Within DD-RSH-CAM, monoclinic Cs2RbTlPd2S4 [Cm, No. 8] (+1.12% [001]/[010] shear strain) is found to have a theoretical band-gap energy of 2.73 eV.
Within HISS, tetragonal Zn4Si [I4/m, No. 87] is found to have a theoretical band-gap energy of 0.00 eV.
Zn2SiGeSe6 [R3] (-0.75% uniaxial strain along [0001]) was studied in DD-r2SCANH, where its theoretical band-gap energy equals 1.06 eV.
Within optPBE-vdW, Zr2InAs [Cm] is found to have a theoretical band-gap energy of 0.00 eV.
Within HSE06, monoclinic MgB2SeS3 [Cm, No. 8] is found to have a theoretical band-gap energy of 2.81 eV.
Within GW (G0W0 from r2SCAN), cubic InCdF3 [Pm-3m, No. 221] (same cell size and shape as InZnF3) is found to have a theoretical band-gap energy of 4.97 eV.
MnPt5 [Cmmm] was studied in HSE03, where its theoretical band-gap energy equals 0.00 eV.
ZnZrF6 [R-3] was studied in HSE06, where its theoretical band-gap energy equals 8.78 eV.
Mg5ZnO6 [P-6m2] (+2% biaxial strain in the (11-20) plane) was studied in DD-r2SCANH, where its theoretical band-gap energy equals 5.92 eV.
rhombohedral In2Ga3As3Sb2 [R3m, No. 160] was studied in r2SCAN, where its theoretical band-gap energy equals 0.00 eV.
monoclinic Al3InPAs3 [Cm, No. 8] was studied in HSE06, where its theoretical band-gap energy equals 0.00 eV.
baddeleyite-type TiO2 (+3% equibiaxial strain in (001), other strain components zero) was studied in HSE06, where its theoretical band-gap energy equals 4.05 eV. As measured, unstrained TiO2 (phase not stated) has a band gap of 3.2 eV (bulk).
Within PBEsol, rhombohedral SrAl2P2 [R-3m, No. 166] is found to have a theoretical band-gap energy of 0.00 eV.
α-quartz SiO2 [P3221] (+2% biaxial strain in the (0001) plane) was studied in DD-PBE0, where its theoretical band-gap energy equals 10.29 eV. In the lab, unstrained SiO2 (quartz, P3121) shows a band gap of 9.0 eV (approximate).
tetragonal LiMgBN2 [I-4m2, No. 119] was studied in HSE06, where its theoretical band-gap energy equals 3.84 eV.
cubic K2PdH6 [Fm-3m, No. 225] was studied in PBEsol, where its theoretical band-gap energy equals 3.30 eV.